Computed values

tetragonal Cu4La5As4O4Cl2 (I4/mmm) by DFT-r2SCAN -> field gradient Vzz (Cu) -3.96 ×10²¹ V/m², field gradient's asymmetry (Cu) 0.45, quadrupole coupling size (Cu) 21.0 MHz, highest NQR line (Cu) 10.9 MHz, field gradient Vzz (O) 0.42 ×10²¹ V/m², field gradient's asymmetry (O) 0.85